| compound | symmetry | case | functional | remark | surface energy per unit area [J/m²] |
|---|---|---|---|---|---|
| Cs3LuI6 | C2 | (20-1) surface | r2SCAN+rVV10 | perhaps lowered by a distortion | 0.2 |